DFT results

formula; symmetry; case; lab value; functional; remark; result
CdMnTe2; Pmm2; on the lattice of CdZnTe2; -; r2SCAN+rVV10; -; total magnetic moment per atom 1.2 μ_B/atom
Br4 Na2 Pb1; Cmmm, #65; -; -; MS1; -; ΔEf -1.4 eV atom⁻¹
F6 Mg1 Sn1; R3̄, #148; -; -; DFT-HSE06; -; calculated smallest valence-to-conduction band gap at the same k-point 7.695 eV
Be4SeO7; F-43m; -; -; G0W0+BSE; -; "lowest direct exciton binding energy 0.463 eV; 589 nm refractive index with excitonic contributions included 1.793"
Ca1 O3 Ti1; R3̄, #148; -; Ca1 O3 Ti1 (Pnma): formation enthalpy = -1660.6 kJ/mol (298 K); MACE-MPA-0+D3(BJ) (machine-learned potential); -; ΔEf -3.3 eV atom⁻¹
Al2 Co1 Ni1; P4/mmm, #123; -; -; DFT-r2SCAN; -; ΔEf -0.6 eV atom⁻¹
Al4 S1 Se1 Te2; R3m, #160; -; -; HISS; -; calculated band gap 2.1 eV
HfThCl8; I-4m2; -; -; DFT-PBEsol; doubtful: the cell and its end members may not have kept one structure; excess enthalpy over a mechanical mixture of I41/amd ThCl₄ and I41/amd HfCl₄ 18.57 meV atom⁻¹
In2Ga3P5; R3m; -; -; PET-OMAD-S (machine-learned potential); -; "softest optical mode frequency at q = 0 (negative if unstable) 41.78 cm⁻¹; mean κ_lat (T = 300 K) 27.02 W m-1 K-1; κL perpendicular to c at 300 K 31.19 W m-1 K-1; κl,avg (300 K, no isotope scattering) 27.79 W m-1 K-1"
Al1 Lu1 N4 Sc2; R3m, #160; -; -; rev-vdW-DF2; doubtful: it includes the strain energy of another functional's geometry; ΔEf -1.9 eV atom⁻¹
Rh6 V1 W1; P4/mmm, #123; -; -; PET-MAD-S 1.6 (machine-learned potential); -; "G_VRH 143.3 GPa; VRH Young's modulus 360.6 GPa; elastic stiffness c11 460.6 GPa; elastic stiffness c12 112.9 GPa; elastic stiffness c13 176.5 GPa; elastic stiffness c33 388.3 GPa"
Be1 Cd1 Te4 Zn2; P4̄2m, #111; -; -; DFT-PBEsol; -; ΔEf -0.4 eV atom⁻¹
Cd3Pd3Zn2; Immm; -; -; HISS; -; calculated band gap 0.0 eV
Au1 Cu4; I4/mmm, #139; -; -; DFT-HSE06; -; ΔEf 0.0 eV atom⁻¹
As1 Au2 Na4 P1; Amm2, #38; -; -; DFT-PBEsol; -; "G_VRH 16.85 GPa; VRH Young's modulus 43.48 GPa; Poisson's ratio (Voigt–Reuss–Hill average) 0.290; polycrystalline longitudinal elastic wave velocity vl 3.180 km/s; transverse wave speed cT in a polycrystalline solid 1.728 km/s"
Cd1 Hg2 Mn2 O5; R3m, #160; on the lattice of CdHg2Zn2O5; -; DFT-r2SCAN; -; "mean NN distance 2.052 angstrom; ⟨d⟩ from the Mn site to its 4 NNs 1.995 angstrom"